Calculated properties

Crystal, Case, Functional, Remark, Result
Nb–O bond cleavage in NbO(OH)₂-ONbO(OH)₂ (a cluster model of Nb₂O₅) by HF₂⁻ in aqueous solution, "3 further explicit waters, etchant at 1 mol/L, a path on which the metal first binds the new group", PBE0-D3(BJ)/SMD//B3LYP-D4, "this method missed its lab check; includes the metal's uptake of water; the metal may hold too few waters; forms with a further bridge, which can be much lower, were left out", "Gibbs energy of the reactant complex relative to the separated reactants (25 °C) -10.1 kJ/mol; Gibbs energy of the second transition state relative to the separated reactants (Nb-F forms, 25 °C) -27.3 kJ/mol; Gibbs energy of the second intermediate relative to the separated reactants (with the bond whole and a new group other than water on the metal, 25 °C) -77.5 kJ/mol; Gibbs energy of the product complex relative to the separated reactants (25 °C) -51.5 kJ/mol"
"attack by H₂O₂, with retention of its O–O bond, that ruptures the Al–O bond of an Al(OH)F(H₂O)-OAl(OH)₂(H₂O) cluster representing Al₂O₃ in aqueous medium", "3 further explicit waters, etchant at 1 mol/L, a path on which the metal first binds the new group", ωB97M-V/C-PCM//B3LYP-D4, "this method missed its lab check; includes the metal's uptake of water; the metal may hold too few waters; forms with a further bridge, which can be much lower, were left out", Gibbs energy of the reactant complex relative to the separated reactants (25 °C) -36.4 kJ/mol
Ge-H oxidation of Ge(GeH₃)₃-H (Ge cluster model) by H₂SO₅(aq), "3 further explicit waters, etchant at 1 mol/L, its parts already together, one-step oxidation", PBE0-D3(BJ)/SMD//B3LYP-D4, this method missed its lab check, "Gibbs energy of the reactant complex relative to the separated reactants (25 °C) 27.4 kJ/mol; Gibbs energy of the transition state relative to the separated reactants (Ge-O forms, H-O forms, Ge-H breaks and O-O breaks, 25 °C) 82.2 kJ/mol; Gibbs energy of the product complex relative to the separated reactants (25 °C) -366.1 kJ/mol"
neutral hydrolysis in water of the Ge–O bond in the Ge silicate cluster model GeF₃–OSi(OH)₃, "3 further explicit waters, in pure water, associative path", PBE0-D3(BJ)/SMD//B3LYP-D4, this method missed its lab check, "Gibbs energy of the reactant complex relative to the separated reactants (25 °C) 0.6 kJ/mol; Gibbs energy of the first transition state relative to the separated reactants (Ge-O forms, 25 °C) 6.9 kJ/mol; Gibbs energy of the first intermediate relative to the separated reactants (adduct, 25 °C) -30.2 kJ/mol; Gibbs energy of the second transition state relative to the separated reactants (Ge-O forms, 25 °C) -16.3 kJ/mol; Gibbs energy of the second intermediate relative to the separated reactants (adduct, 25 °C) -50.9 kJ/mol; Gibbs energy of the third transition state relative to the separated reactants (2 H transfers, 25 °C) -22.0 kJ/mol"
"aqueous TaO(OH)₂-OTaO(OH)₂ + F⁻ reaction (Ta–O cleavage, Ta₂O₅ cluster model)", "4 further explicit waters, etchant at 1 mol/L, a path on which the metal first binds the new group", ωB97M-V/SMD//B3LYP-D4, "this method missed its lab check; includes the metal's uptake of water; the metal may hold too few waters; forms with a further bridge, which can be much lower, were left out", "Gibbs energy of the reactant complex relative to the separated reactants (25 °C) -92.8 kJ/mol; Gibbs energy of the first transition state relative to the separated reactants (Ta-F forms, 25 °C) -64.7 kJ/mol; Gibbs energy of the first intermediate relative to the separated reactants (with the bond whole and a new group other than water on the metal, 25 °C) -129.1 kJ/mol; Gibbs energy of the second transition state relative to the separated reactants (2 H transfers, 25 °C) -75.1 kJ/mol; Gibbs energy of the second intermediate relative to the separated reactants (with the bond whole and a new group other than water on the metal, 25 °C) -116.5 kJ/mol; Gibbs energy of the third transition state relative to the separated reactants (Ta-O breaks, 25 °C) -70.4 kJ/mol"
silicon–carbon bond rupture by HF together with a second HF in water for the Si(OSiH₃)(OH)₂–CH₃ cluster representing a low-k organosilicate, "3 further explicit waters, etchant at 1 mol/L, its parts already together, associative path", PBE0-D3(BJ)/SMD//B3LYP-D4, this method missed its lab check, "Gibbs energy of the reactant complex relative to the separated reactants (25 °C) 17.8 kJ/mol; Gibbs energy of the first transition state relative to the separated reactants (Si-F forms and 2 H transfers, 25 °C) 77.2 kJ/mol; Gibbs energy of the intermediate relative to the separated reactants (adduct, 25 °C) 57.1 kJ/mol; Gibbs energy of the second transition state relative to the separated reactants (Si-C breaks and 2 H transfers, 25 °C) 169.4 kJ/mol; Gibbs energy of the product complex relative to the separated reactants (25 °C) -79.1 kJ/mol"
Si-O cleavage by aqueous acetic acid in a SiF₃-OSi(OH)₃ cluster representing SiO₂, "3 further explicit waters, etchant at 1 mol/L, associative path", r2SCAN-D4/SMD//B3LYP-D4, this method missed its lab check, "Gibbs energy of the reactant complex relative to the separated reactants (25 °C) 7.6 kJ/mol; Gibbs energy of the first transition state relative to the separated reactants (Si-O forms, 25 °C) 13.6 kJ/mol; Gibbs energy of the first intermediate relative to the separated reactants (adduct, 25 °C) 10.3 kJ/mol; Gibbs energy of the second transition state relative to the separated reactants (Si-O forms, 25 °C) 38.7 kJ/mol; Gibbs energy of the second intermediate relative to the separated reactants (adduct, 25 °C) 15.5 kJ/mol; Gibbs energy of the third transition state relative to the separated reactants (Si-O breaks and H transfer, 25 °C) 41.7 kJ/mol"
aqueous-phase H₂O₂ oxidation of the Si-H bond in SiH₂(OH)-H, "3 further explicit waters, etchant at 1 mol/L, multistep oxidation", PBE0-D3(BJ)/SMD//B3LYP-D4, this method missed its lab check, "Gibbs energy of the reactant complex relative to the separated reactants (25 °C) 18.3 kJ/mol; Gibbs energy of the intermediate relative to the separated reactants (adduct, 25 °C) 69.0 kJ/mol; Gibbs energy of the second transition state relative to the separated reactants (H-O forms, Si-H breaks, O-O breaks and H transfer, 25 °C) 97.4 kJ/mol; Gibbs energy of the product complex relative to the separated reactants (25 °C) -426.0 kJ/mol"
"aqueous MoO₂(OH)-OMoO₂OH + Cl⁻ reaction (Mo–O cleavage, MoO₃ cluster model)", "3 further explicit waters, etchant at 1 mol/L, a path on which the metal first binds the new group", r2SCAN-D4/SMD//B3LYP-D4, "this method missed its lab check; includes the metal's uptake of water; the metal may hold too few waters; forms with a further bridge, which can be much lower, were left out", "Gibbs energy of the reactant complex relative to the separated reactants (25 °C) -30.9 kJ/mol; Gibbs energy of the first transition state relative to the separated reactants (Mo-Cl forms, 25 °C) -11.2 kJ/mol; Gibbs energy of the intermediate relative to the separated reactants (with the bond whole and a new group other than water on the metal, 25 °C) -29.7 kJ/mol; Gibbs energy of the product complex relative to the separated reactants (25 °C) -10.6 kJ/mol"
the aqueous cleavage of the Hf-N bond of HfF3-NH2 (a cluster model of the oxidised surface of a nitride of Hf) by HF, "3 further explicit waters, etchant at 1 mol/L, a path on which the metal first binds the new group", r2SCAN-D4/SMD//B3LYP-D4, this method missed its lab check; includes the metal's uptake of water; the metal may hold too few waters, "Gibbs energy of the reactant complex relative to the separated reactants (25 °C) -159.6 kJ/mol; Gibbs energy of the first transition state relative to the separated reactants (Hf-F forms and H transfer, 25 °C) -113.6 kJ/mol; Gibbs energy of the intermediate relative to the separated reactants (with the bond whole and a new group other than water on the metal, 25 °C) -193.0 kJ/mol; Gibbs energy of the second transition state relative to the separated reactants (Hf-N breaks, 25 °C) -147.1 kJ/mol; Gibbs energy of the product complex relative to the separated reactants (25 °C) -204.3 kJ/mol"
Ge–Ge oxidation by H₂O₂(aq) in the GeH₂(GeH₃)-GeH₃ cluster model of Ge, "2 further explicit waters, etchant at 1 mol/L, one-step oxidation", LC-ωPBE-D3(BJ)/SMD//B3LYP-D4, this method missed its lab check, "Gibbs energy of the reactant complex relative to the separated reactants (25 °C) 25.2 kJ/mol; Gibbs energy of the transition state relative to the separated reactants (2 Ge-O bonds form, Ge-Ge breaks and O-O breaks, 25 °C) 189.7 kJ/mol; Gibbs energy of the product complex relative to the separated reactants (25 °C) -330.6 kJ/mol"
the aqueous cleavage of the Si-N bond of Si(OH)3-NHSi(CH3)3 (a cluster model of SiCN) by HF with H3O⁺, "3 further explicit waters, etchant at 1 mol/L, its parts already together, associative path", ωB97M-V/C-PCM//B3LYP-D4, this method missed its lab check, "Gibbs energy of the reactant complex relative to the separated reactants (25 °C) -9.9 kJ/mol; Gibbs energy of the first transition state relative to the separated reactants (Si-F forms, 25 °C) 2.3 kJ/mol; Gibbs energy of the intermediate relative to the separated reactants (adduct, 25 °C) -33.8 kJ/mol; Gibbs energy of the second transition state relative to the separated reactants (Si-N breaks, 25 °C) -4.5 kJ/mol; Gibbs energy of the product complex relative to the separated reactants (25 °C) -104.5 kJ/mol"